First-principles data

low-density amorphous InGaZnO4 (5.24 g/cm³), Zn atom (bonded to 4 O; to 3 O without the defect; 2.74 Å from the defect) at interstitial H (charge +1; as a hydroxyl; nearest metals In at 2.6 Å, In at 2.7 Å, In at 2.7 Å, Zn at 2.7 Å and Zn at 3.6 Å) by r²SCAN (remark: such values missed their lab check; a learned potential made the glass) -> zinc-67 quadrupolar coupling C_Q 42.1 MHz, quadrupole asymmetry parameter η 0.61